Calculated properties

- clean (001)-oriented monoclinic HfO2 surface, F atom (bonded to B, and to Hf of the surface; F-B 1.45 Å, F-surface Hf 2.29 Å) of intact adsorbed BF3, 0.95 nm⁻² coverage: HSE06 ΔSCF on r²SCAN+rVV10 geometries (remark: not checked against measurements; the surface is metastable, as it has a lower form; partly dissociated, with a bond stretched by over 18%; at best metastable, as a reacted form is lower; a bond of the surface opens) E_B(F 1s) − E_B(F 1s, F bonded to B in BF3 gas) -2.66 eV
- reaction Ti(CH3)Cp2* → TiCp2* + CH3* on Si/Ti-terminated Ti5Si3(0001): rev-vdW-DF2 (remark: this method puts whole depositions too far uphill; the program warned about an electronic state; an adsorbate's ring lies on the surface, and has nearly left its metal) reaction energy at infinite separation of the adsorbed species -0.87 eV
- unsaturated bond on a Si atom bonded to three other Si atoms, close to the interface of Al2O3 on Si(001), 0.5 Å into the Si from interface 2, the lower (001) face of Si against Al2O3, total charge 0, reaction: Si-H + H2O → Si-OH + H2: r²SCAN + harmonic transition-state theory (remark: one path at one site in one model; only H's modes are counted; no tunnelling; not checked against measurements) factor by which the reverse reaction is faster with hydrogen than with deuterium at 125 °C 2.1, factor by which the reverse reaction is faster with hydrogen than with deuterium at 400 °C 2.1
- diamond cubic Si in Fd-3m, interstitial Mg, charge +1, spin 1/2, about Td symmetry, nucleus: Si with 4 Si at 2.35 to 2.36 Å, 9.74 Å from the atom with the most spin, mean of 12 alike: r²SCAN on HSE06 geometries (remark: probably depends on the cell's size; sensitive to the k-mesh) Voronoi spin population of the atom 0.005 electrons